Crystal; Symmetry; Case; Functional; Remark; On-site force constant of Ni (softest direction) [eV/Å²]; On-site force constant of Ni (intermediate direction) [eV/Å²]; On-site force constant of Ni (stiffest direction) [eV/Å²]
baddeleyite-type HfO2; -; nickel interstitial, charge +2; HSE; -; 11.1; 35.0; 38.2
AlN; -; substitutional nickel on the aluminum site, neutral, 3 unpaired electrons; HSE; -; 15.5; 16.8; 16.8
BN; F-43m; substitutional nickel on the boron site, neutral, 3 unpaired electrons; HSE; "its small supercell probably lowers the symmetry; from a small supercell, whose images affect the defect strongly"; 33.1; 33.1; 33.4
wurtzite GaN; P63mc; Ni on Ga's site, neutral, 3 unpaired electrons; HSE; one k-point may split these falsely by several percent; 15.4; 15.7; 16.0